Simulation summary

nickel hexachlorostannate (No. 146), lattice fixed to that of NiSnBr6 / r2SCAN0 / computed electronic band gap: 4.73 eV
indium phosphate (No. 62) / PBEsol / computed electronic band gap: 2.94 eV; vs experiment: InPO4 (orthorhombic, Cmcm): band gap = 4.5 eV
Cu4BiAs3S4 (No. 6), +1.6% (001) biaxial strain / RPBE+D3 / computed electronic band gap: 0.00 eV
ZrNbN2 (No. 25) / revPBE / computed electronic band gap: 0.00 eV